Compound  Symmetry  System  Functional  Remark  Result
InPd2Ti2Sb  No. 122  -  r²SCAN  -  rms displacement along one axis at 0 K (Ti) 0.043 Å; rms displacement along one axis at 0 K (Pd) 0.035 Å; rms displacement along one axis at 0 K (In) 0.036 Å; rms displacement along one axis at 0 K (Sb) 0.034 Å
α-triniobium octabromide  -  -  r2SCAN+rVV10  -  rms displacement along one axis at 298 K (Nb) 0.087 Å; rms displacement along one axis at 298 K (Br) 0.106 Å
YAlS3  Pnma  at 300 K  r²SCAN  -  lattice thermal conductivity (a) 2.5 W/(m K); lattice thermal conductivity (b) 2.4 W/(m K); lattice thermal conductivity (c) 2.2 W/(m K)
C11H8Cl2N2OZn  No. 15  negative charge carriers (e⁻)  r2SCAN + SOC  The electrons are so heavy that they may hop rather than move in bands, which the calculation assumes  Seebeck coefficient at 600 K (doping 1e+18 per cm³) -720 μV/K; Seebeck coefficient at 600 K (doping 1e+19 per cm³) -522 μV/K; Seebeck coefficient at 600 K (doping 1e+20 per cm³) -324 μV/K; Seebeck coefficient at 600 K (doping 1e+21 per cm³) -124 μV/K
PtSe2 (platinum(IV) selenide)  No. 61  -  r2SCAN and r2SCAN+rVV10  has imaginary modes  electronic permittivity 11.3; refractive index 3.36; birefringence 1.057; reflectance below the gap 0.293; electronic polarisability 12.7 Å³ per formula unit; highest polar longitudinal frequency 246 cm-1
defect chalcopyrite cadmium aluminum selenide  -  -  r2SCAN+rVV10  -  rms displacement along one axis at 0 K (Cd) 0.045 Å; rms displacement along one axis at 0 K (Al) 0.053 Å; rms displacement along one axis at 0 K (Se) 0.044 Å
Ag2O3  Fdd2  -  r²SCAN  -  largest longitudinal e 0.32 C/m²; largest longitudinal d 3.8 pC/N; largest shear d 8.6 pC/N; size of hydrostatic d 1.2 pC/N; largest longitudinal g 30.7 mV m/N; largest thickness coupling k2 0.7 %
YAuGe  P63mc  holes  r2SCAN + SOC  The undoped crystal's own electrons and holes change the coefficient by 10 μV/K or more up to 10²⁰ per cm³ at 300 K, up to 10²⁰ at 600 K and up to 10²⁰ at 900 K, and the second set's often at heavier doping and lower temperature too. Those values, of which some even have their sign reversed, hang on the overlap, and on giving electrons and holes the same relaxation time. r2SCAN can close a real gap. HSE06 gives these bands no gap  highest power factor over relaxation time (300 K) 1.5 ×10¹⁰ W/(m K² s); highest power factor over relaxation time (600 K) 5.4 ×10¹⁰ W/(m K² s); highest power factor over relaxation time (900 K) 12 ×10¹⁰ W/(m K² s)
WO2F2 (tungsten dioxydifluoride)  No. 26  -  r2SCAN and r2SCAN+rVV10  signs depend on the cell's orientation  ions' part of the Pockels coefficient (r33) 19.5 pm/V; ions' part of the Pockels coefficient (r13) 1.96 pm/V; ions' part of the Pockels coefficient (r23) 0.91 pm/V; ions' part of the Pockels coefficient (r42) 0.81 pm/V; ions' part of the Pockels coefficient (r51) 0.19 pm/V
ordered Ba0.25Sr0.25Ca0.5Se  No. 10  at a temperature of 300 K  r2SCAN+rVV10  -  lattice thermal conductivity 5.5 W/(m K); isotopically pure lattice thermal conductivity 5.6 W/(m K); lattice thermal conductivity in 100 nm grains 3.4 W/(m K); lattice thermal diffusivity 4.0 mm²/s; isochoric heat capacity 1.36 MJ/(m³ K); heat capacity weighted anharmonic linewidth percent of frequency 1.0
Ru3Ti2Sb2  No. 160  at a temperature of 300 K  r²SCAN  -  lattice thermal conductivity within one 100 nm grain (a) 7.7 W/(m K); lattice thermal conductivity within one 100 nm grain (b) 7.7 W/(m K); lattice thermal conductivity within one 100 nm grain (c) 5.5 W/(m K)
RhAgSe2  No. 166  -  HSE06 + SOC  -  undoped carriers of each sign (600 K) 8.3e+16 per cm³; undoped carriers of each sign (900 K) 1.6e+18 per cm³
FeAgO4  No. 2  -  r2SCAN+U  -  rms displacement at 298 K (Ag, a) 0.085 Å; rms displacement at 298 K (Ag, b) 0.088 Å; rms displacement at 298 K (Ag, c) 0.091 Å; rms displacement at 298 K (Fe, a) 0.088 Å; rms displacement at 298 K (Fe, b) 0.071 Å; rms displacement at 298 K (Fe, c) 0.083 Å
K2SnCl6  P21/c  holes  HSE06 + SOC  -  Seebeck coefficient at 300 K (doping 1e+18 per cm³) 733 μV/K; Seebeck coefficient at 300 K (doping 1e+19 per cm³) 534 μV/K; Seebeck coefficient at 300 K (doping 1e+20 per cm³) 337 μV/K; Seebeck coefficient at 300 K (doping 1e+21 per cm³) 146 μV/K
Rh3NdC  No. 221  p-type carriers  HSE06  -  highest power factor over relaxation time (600 K) 0.038 ×10¹⁰ W/(m K² s); highest power factor over relaxation time (900 K) 0.66 ×10¹⁰ W/(m K² s)
PtAgBa2O6  No. 87  -  r²SCAN  -  mean phonon frequency 250 cm-1; Debye temperature of the mean phonon frequency 480 K; widest phonon gap 32 cm-1; zero point energy 46.5 meV/atom; isochoric specific heat at 298 K 0.318 J/(g K)